{"formula": "TiO2 (anatase)", "experiment": "smallest direct gap 3.5 eV (anatase)", "xc": "GFN1-xTB (tight binding)", "calculated smallest direct gap [eV]": 1.776}
{"formula": "HfGeO4", "sg": "P-4m2, No. 115", "xc": "LDA", "calculated smallest direct gap [eV]": 1.109}
{"formula": "Ga2Al2SnO8", "sg": "C2/m, No. 12", "xc": "HSE", "calculated smallest direct gap [eV]": 4.877}
{"formula": "ScInO3", "sg": "R32, No. 155", "case": "+2% equibiaxial strain in (0001), other strain components zero", "xc": "PBE0", "calculated smallest direct gap [eV]": 5.105}